| compound | space group | case | functional | remark | result | experiment |
|---|---|---|---|---|---|---|
| NbW2Mo2 | Fmm2, no. 42 | +1.5% (001) biaxial strain | MACE-MPA-0 (machine-learned potential) | - | E(ε) − E(0) 10.04 meV/atom; half-trace of the in-plane stress tensor (compression negative) 6.362 GPa | - |
| BaCaTi2O6 | Fm-3m, no. 225 | lattice parameters set to BaSrTi2O6 values | DFT-HSE06 | - | computed direct gap Eg,dir 3.296 eV | - |
| ScGa2AlN4 | Pm, no. 6 | - | PET-OMAD-S (machine-learned potential) | - | cell volume per atom 11.8 Å³/atom | - |
| rutile SnO2 | - | - | GW (G0W0@PBEsol) | - | computed electronic band gap 2.57 eV | band gap = 3.5 eV (rutile) |
| V2NbTa2C5 | Cm, no. 8 | - | PET-MAD-S 1.6 (machine-learned potential) | without LO-TO splitting | highest optical phonon frequency at Γ 709 1/cm | - |
| LaYO3 | P3m1 | - | vdW-DF-cx | - | cell volume per atom 14.8 Å³/atom | - |
| Li3Zn | Fm-3m | - | DFT-PBEsol | - | cell volume per atom 15.9 Å³/atom | - |
| GaBP2 | P-3m1, no. 164 | - | DFT-r2SCAN | - | D(E) averaged from about 0.2 eV below to about 0.2 eV above EF 0.280 states/eV per atom | - |